Simulation summary

Compound	Space group	Functional	Remark	E<sub>form</sub> [eV atom⁻¹]
CuSiSO<sub>2</sub>	Pmc2<sub>1</sub>	TM	doubtful: it includes the strain energy of another functional's geometry	-1.3